Q: What does B3LYP-D4/C-PCM give for the first-formed intermediate of the etch step in which aqueous H2PO4⁻ breaks the Si-N linkage of the silicon nitride model compound Si(OH)2F-NHSiH3 (3 further explicit waters, etchant at 1 mol/L, associative path; at this point: adduct)?
A: The length of the Si–N bond to the leaving group is 1.728 Å.

Task: estimate the B3LYP-D4/C-PCM result for the fifth intermediate in the aqueous cleavage of the Si-N bond of Si(NH2)3-NHBH2 (a cluster model of SiBN) by water (helped by H3PO4) (3 further explicit waters, etchant at 1 mol/L, associative path; at this point: adduct).
Answer: length of the Si–N bond to the leaving group 2.147 Å